Simulation summary

formula  symmetry  case  method  lowest optical phonon at the zone centre (negative if imaginary) [cm⁻¹]
Hf6CoS2  P-62m  -  PET-OMat-S (machine-learned potential)  68.00
Si3NbO8  Cmmm  -  MACE-MPA-0 (machine-learned potential)  -364.2
In3La  Pm-3m  fixed CaIn3 cell  r²SCAN  78.20
CaBaPH  P63mc  -  PBEsol  60.35